First-principles data

V3ZrC (#62) was studied in r2SCAN meta-GGA, where its mean Bader basin volume (Zr) equals 15.4 Å³, its mean Bader basin volume (V) equals 12.7 Å³ and its mean Bader basin volume (C) equals 11.6 Å³.
Pd2CuGa (I4/mmm) was studied in r2SCAN meta-GGA, where its mean Bader basin volume (Pd) equals 16.0 Å³, its mean Bader basin volume (Cu) equals 11.1 Å³ and its mean Bader basin volume (Ga) equals 11.7 Å³.
Within r2SCAN meta-GGA, Zn5AgCu2Mg2 (#127) is found to have a mean Bader basin volume (Mg) of 6.2 Å³, a mean Bader basin volume (Cu) of 17.4 Å³, a mean Bader basin volume (Ag) of 20.6 Å³ and a mean Bader basin volume (Zn) of 16.9 Å³.
NpFeSrO5 (#15) was studied in r2SCAN+U, where its mean Bader basin volume (Sr) equals 17.8 Å³, its mean Bader basin volume (Fe) equals 12.4 Å³, its mean Bader basin volume (Np) equals 14.0 Å³ and its mean Bader basin volume (O) equals 15.5 Å³.